1. MnSn₄Te₅ [I4, no. 79]: MACE-MPA-0 (machine-learned potential) K_0 35 GPa
2. Pu4As3P [Pm-3m]: SevenNet-0 (machine-learned potential) K_0 74 GPa
3. SnGeC₄Si₂ [I4̄, no. 82]: GFN1-xTB (tight binding) K_0 183 GPa
4. Nb₃Ir₄Zn [P4/mmm, no. 123]: PET-OMat-S (machine-learned potential) K_0 226 GPa
5. TiRuPtSn [Imm2, no. 44]: MACE-MPA-0 (machine-learned potential) K_0 197 GPa
6. CrPd₈ [I4/mmm, no. 139]: DFT-PBEsol (remark: not the ground state) K_0 198 GPa
7. Nb₁₁Mo [Cmmm, no. 65]: PET-OMAD-S (machine-learned potential) K_0 155 GPa
8. Ti₂TaAlC₂ [P3̄m1, no. 164]: hybrid DFT (HSE06) K_0 195 GPa
9. Hg2Zn3S4Se [I-4m2]: PET-OMat-S (machine-learned potential) K_0 58 GPa
10. VCr₂Co₃Rh₂ [C2/m, no. 12]: SevenNet-0 (machine-learned potential) K_0 217 GPa
11. HfMoSi [P6̄2m, no. 189]: PET-OMAD-S (machine-learned potential) K_0 179 GPa
12. NiPtAg4Cu10 [Pm]: SevenNet-l3i5 (machine-learned potential) K_0 137 GPa
13. RuCo₂Ni₃Al₆ [P2/m, no. 10]: SevenNet-l3i5 (machine-learned potential) K_0 190 GPa
14. Sr₂RhGa [R3m, no. 160]: DFT-PBEsol K_0 27 GPa
15. Cs₂RbMnO₄ [Imm2, no. 44]: DFT-PBEsol K_0 24 GPa
16. IrRhAu4Zn10 [Cmmm]: PET-OMAD-S (machine-learned potential) K_0 141 GPa
17. CsCaHClF [Pmmm]: DFT (LDA) K_0 38 GPa
18. InAl₄As₃Sb₂ [Imm2, no. 44]: PET-OMAD-S (machine-learned potential) K_0 56 GPa
19. Ca₃CuN₂O [P4/mmm, no. 123]: DFT-PBEsol K_0 99 GPa
20. Li₂Ga₂Se₃S [C2, no. 5]: DFT-PBEsol K_0 41 GPa
21. Co₂NiAl₄ [R3m, no. 160]: SevenNet-l3i5 (machine-learned potential) K_0 145 GPa
22. ScPdGa [P6̄2m, no. 189]: PET-OMat-S (machine-learned potential) K_0 104 GPa
23. Fe₅WSi₄ [P4/mmm, no. 123]: MACE-MPA-0 (machine-learned potential) K_0 263 GPa
24. SrAu₂Zn₂ [I4/mmm, no. 139]: hybrid DFT (HSE06) K_0 63 GPa
25. Fe8Zn [I4/mmm]: DFT-PBEsol K_0 167 GPa
26. Hf3AuCu2Zn3 [P-62m]: MACE-MPA-0 (machine-learned potential) (remark: doubtful: it relaxed to a cell whose proportions differ from the given one's by over 8%) K_0 123 GPa
27. HfRuNiZn [Pmmm, no. 47]: hybrid DFT (HSE06) K_0 180 GPa
28. Mn₂HfWO₈ [Cmmm, no. 65]: DFT-PBEsol (remark: not the ground state) K_0 150 GPa
29. Ba₄MgCd₃ [Im3̄m, no. 229]: PET-OMat-S (machine-learned potential) K_0 18 GPa
30. Mg₂TeCl₂ [C2/m, no. 12]: r²SCAN+D3(BJ) K_0 30 GPa
31. Mg₄AgGa₅ [P4/mmm, no. 123]: PET-MAD-S 1.6 (machine-learned potential) K_0 58 GPa
32. KBaBi [P6₃/mmc, no. 194]: PET-MAD-S 1.6 (machine-learned potential) K_0 21 GPa